DFT results

Crystal & Symmetry & System & Functional & Remark & Result \\
\hline
monoclinic hafnium(IV) oxide & P2₁/c, no. 14 & phosphorus-on-oxygen substitution (PO), O site type: 3 × Hf at mean 2.08 Å, spin polarization 1 μB at q = +2 and 0 μB at q = +1, metastable minimum used for q = +1 & HSE06 hybrid DFT & it has rearranged away from the named sites; one charge is never the lowest (negative U); the host also self-traps holes; such energies were too low in their lab check & vertical emission energy for radiative capture of a hole by the defect in charge state +1 1.68 eV; vertical photoionization energy for hole emission from charge state +2 3.63 eV \\
CHCCC* → CCCC* + H* on Ru(101̄5) & - & - & rev-vdW-DF2 & not checked against measurements & reaction energy for separately adsorbed reactants and products -0.17 eV \\
amorphous In-Zn-O with In:Zn = 1:2 & - & O atom (bonded to 1 In and 3 Zn; 2.94 Å from the defect) at an O vacancy (charge 0; the missing O was bonded to 2 In and 2 Zn; nearest metals In at 2.0 Å, Zn at 2.0 Å, Zn at 2.1 Å, In at 2.4 Å and Zn at 3.4 Å) & HSE06 on r2SCAN geometries & such values missed their lab check; a learned potential made the glass; it may ionize in a larger cell & electric quadrupole coupling constant C_Q of the O-17 nucleus -4.38 MHz \\
an isolated pair of neutral Si and Ar atoms & - & lowest electronic state found, relative to the separate atoms & scalar-relativistic ωB97M-V & not checked against measurements & interaction energy ΔE_int at 1 Å 80.02 eV; interaction energy ΔE_int at 1.1 Å 53.49 eV; interaction energy ΔE_int at 1.2 Å 35.31 eV; interaction energy ΔE_int at 1.3 Å 23.26 eV; interaction energy ΔE_int at 1.4 Å 15.39 eV; interaction energy ΔE_int at 1.5 Å 10.25 eV \\
SiMe4 adsorbed on TiN(111), with a full layer of NH in the places of the next N & - & molecular adsorbate, areal density 1.08 nm⁻² & r2SCAN+rVV10 & an idealized termination & E_def,surf 0.01 eV; adsorbate distortion energy 0.00 eV; interaction energy (E_int) of the distorted fragments, adsorbate and surface -0.46 eV; nonlocal dispersion contribution to the adsorption energy -0.34 eV \\
CH₃CHCH(a) → CH₃CHC(a) + H(a) on CoAl(110)-Al/Co & - & - & harmonic transition-state theory on r2SCAN+rVV10//rev-vdW-DF2 & the same calculation in rev-vdW-DF2 missed its lab check on barriers; the slab's lower magnetic state isn't used & base-10 logarithm of the forward reaction rate constant in s⁻¹ at 200 °C 10.8; base-10 logarithm of the forward reaction rate constant in s⁻¹ at 300 °C 11.3; base-10 logarithm of the forward reaction rate constant in s⁻¹ at 400 °C 11.7; base-10 logarithm of the per-site reverse rate constant in s⁻¹ at 300 °C and unit coverages 4.7 \\
reaction SiH2OC(CH3)(CHC(CH3)(O))* → acac* + SiH2* on Sc/Si-terminated ScSi(010) (axes c < a < b) & - & acac: acetylacetonate & harmonic transition-state theory on r2SCAN+rVV10//rev-vdW-DF2 & the same calculation in rev-vdW-DF2 missed its lab check on barriers; the program warned about an electronic state & base-10 logarithm of the forward reaction rate constant in s⁻¹ at 200 °C 9.3; base-10 logarithm of the forward reaction rate constant in s⁻¹ at 300 °C 10.0; base-10 logarithm of the forward reaction rate constant in s⁻¹ at 400 °C 10.5; base-10 logarithm of the per-site reverse rate constant in s⁻¹ at 300 °C and unit coverages 4.1 \\
elementary step MoNF* + H* → MoN* + HF* on β-Mo₂N(001) with mixed Mo/N termination & - & - & optB88-vdW//rev-vdW-DF2 & this method puts whole depositions too far uphill & reaction energy for separately adsorbed reactants and products 2.13 eV \\
HfZrO₄ (hafnium zirconate) & Pc, no. 7 & platinum-on-hafnium substitution (PtHf), net spin moment: 0 μB for charge -2, 1 μB for charge -3, metastable defect configuration for charge -2 & HISS & it has rearranged away from the named sites; one charge is never the lowest (negative U) & configuration coordinate displacement ΔQ for the -2/-3 transition 3.88 amu^½ Å; ΔR_max between charge states -2 and -3 0.52 angstrom \\
silicon substituting for aluminum at the 180-degree domain wall on (101̄0) in wurtzite AlN & - & zigzag wall with the IDB* structure, biaxial strain ⊥ c = +2%, q = +1, wall area 93 Å²/defect, wall planarity enforced during motion & r2SCAN on r2SCAN+rVV10 geometries & not checked against measurements; uncorrected for its images' field, which can attract the wall & energy barrier for the domain wall to step through the defect in the easier direction 3.043 eV; barrier to the wall stepping through the defect in the less favorable direction 3.184 eV; highest overall energy barrier for domain-wall motion past the defect in the easier direction 3.106 eV; largest overall uphill energy for the domain wall to get past the defect, harder of the two directions 3.184 eV \\
clean (110) surface of tungsten & - & reaction Mo(PhEt)2 → C16H19Mo* + H* (by C-H scission; Mo(PhEt)2 = bis(ethylbenzene)molybdenum) at a full inhibitor layer of trimethoxy(propyl)silane (bound by Si(nPr)(OMe)3 → SiC5H13O2* + CH2O* + ½ H2; 2.0 per nm²), supercell area 1.48 nm², p_gas = 10 Pa & transition-state theory on rev-vdW-DF2//r2SCAN+rVV10 & not checked against measurements; assumes that the H is carried off; the inhibitors move aside, over an unknown barrier; with estimated vibrations & lg(r_net / s⁻¹) per site, competing pathways excluded, T = 150 °C -19.0; lg(r_net / s⁻¹) per site, competing pathways excluded, T = 250 °C -16.0; lg(r_net / s⁻¹) per site, competing pathways excluded, T = 350 °C -13.9 \\
two-atom system of uncharged Na and Ca in free space & - & lowest-energy state found, with respect to the isolated atoms & scalar-relativistic CCSD(T) & not checked against measurements & interaction energy ΔE_int at 0.125 Å 11012.3 eV; interaction energy ΔE_int at 0.15 Å 8050.0 eV; interaction energy ΔE_int at 0.2 Å 4656.5 eV; interaction energy ΔE_int at 0.25 Å 2918.8 eV; interaction energy ΔE_int at 0.3 Å 1962.5 eV; interaction energy ΔE_int at 0.35 Å 1401.5 eV \\
reaction MoO(OH)* + H* → MoO* + H2O* on Mo/Si-terminated tetragonal MoSi2(110) & - & - & harmonic transition-state theory on optB88-vdW//rev-vdW-DF2 & the same calculation in rev-vdW-DF2 missed its lab check on barriers; the saddle is only one stage's, and another may be higher; DFT didn't follow the whole path & log10 of the forward rate constant in site⁻¹ s⁻¹ at 200 °C and unit coverages -8.8; log10 of the forward rate constant in site⁻¹ s⁻¹ at 300 °C and unit coverages -5.0; log10 of the forward rate constant in site⁻¹ s⁻¹ at 400 °C and unit coverages -2.3; base-10 logarithm of the per-site reverse rate constant in s⁻¹ at 300 °C and unit coverages 10.1 \\
anatase-structured TiO₂–HfO₂ ordered as a (001) superlattice & - & alternating layers 2 and 2 cation planes thick, no external stress, P21/m structure, ideal anatase setting with a ≤ b & DFT-LDA & not checked against measurements & lattice parameter a 3.823 angstrom; lattice parameter b 3.869 angstrom; unit-cell dimension c 9.981 angstrom; volume per formula unit 36.87 Å³; largest absolute difference between a cell angle and 90° 2.5 degrees \\
gaseous Me-amd & - & name: the neutral radical of the N,N'-dimethylacetamidinato ligand & ωB97X-D3(BJ) & - & shortest C–H bond length 1.097 angstrom; greatest internuclear distance among the carbon–hydrogen bonds 1.106 angstrom; shortest C–N bond length 1.324 angstrom; greatest internuclear distance among the carbon–nitrogen bonds 1.444 angstrom; bond distance R(C-C) 1.513 angstrom \\
Si (elemental silicon) & Fd3̄m, no. 227 & Fe in an interstitial site at the coherent twin boundary with (111) twin plane, charge state 0 & r2SCAN meta-GGA & - & Fe magnetic moment at the lowest-energy site in the fault 1.68 μB; local magnetic moment on Fe in the bulk-like region away from the fault 1.93 μB \\
Nb (columbium) & Im3̄m, no. 229 & under (123)[1̄1̄1] shear, all other stress components relaxed & RPBE & - & τ_true(γ = 19.2%) 5.99 GPa; τ_true(γ = 21%) 6.05 GPa; τ_true(γ = 22.8%) 5.88 GPa; τ_true(γ = 24.5%) 5.41 GPa \\
aqueous Ge-H bond breaking on germanium (GeH(GeH₃)₂-H cluster) with HF as the etching species & - & 6 additional explicit water molecules, 1 M etchant, direct pathway without adduct formation & ωB97M-V/SMD//B3LYP-D4 & this method missed its lab check & electronic energy of the entrance-channel complex relative to the separated-reactant asymptote -25.7 kJ mol⁻¹; electronic energy of the transition state relative to the separated reactants (Ge-F forms, Ge-H breaks and H transfer) 83.1 kJ/mol; electronic energy change from the isolated reactants to the product complex -19.6 kJ mol⁻¹ \\
α-quartz SiO2 & P3221 & C on O's site, charge +1, spin 1/2, about C1 symmetry, nucleus: C with 1 O at 1.38 Å and 2 Si at 1.84 to 1.85 Å, part of the defect and with the most spin & DD-PBE0 on HSE06 geometries & this charge is never the stable one & ¹³C Fermi contact term a 126 MHz; b(¹³C) (where A∥ = a + 2b) 69.0 MHz; Voronoi spin population of the atom 0.747 electrons \\
CH₃Cl(a) → CH₃(a) + Cl(a) on Al₃Sc(111)-Al/Sc & - & - & RPBE//rev-vdW-DF2 & not checked against measurements & reaction energy for separately adsorbed reactants and products -1.44 eV \\
gas-phase reaction Ta(NtBu)(NEtMe)3 → Ta(NtBu)(NHMe)(NEtMe)2 + C2H4 & - & - & ωB97M(2)//PBE0-D3(BJ) & not checked against measurements & reaction enthalpy ΔH_r at T = 298 K 86.8 kJ mol⁻¹ \\
CH₃CH(CH₃)OH/Al₃Ti(110) (Al-terminated) & - & - & rev-vdW-DF2 & this method missed its lab check & ΔE_ads (negative for stable adsorption) -0.83 eV; ΔE_f (vs. CH₄(g), H₂O(g), H₂(g)) 1.30 eV \\
interstitial N at the metastable form of the coincidence interface of NiAl(110) with N-terminated wurtzite AlN(000-1) & - & most stable interstitial site, one solute atom per 0.93 nm², matched at 8:11 surface cells, rotated by 12.4°, AlN strained by 3.7% and -2.7% & r2SCAN meta-GGA & not checked against measurements; an idealized interface, with no sites tried inside the AlN; the clean interface may be only metastable & segregation energy referenced to an interstitial site in bulk NiAl (negative values favor segregation) -1.72 eV \\
the aqueous cleavage of the Ge-Si bond of GeH2(SiH3)-SiH3 (a cluster model of SiGe) by HF & - & 3 further explicit waters, etchant at 1 mol/L, direct path with no adduct & r2SCAN-D4/SMD//B3LYP-D4 & this method missed its lab check; the change with temperature is unreliable; ωB97M-V's barriers for Ge and SiGe are far above those from measured etch rates & log10 of the reaction rate per bond in 1/s from the Eyring equation at 80 °C with 1 M etchant -13.3 \\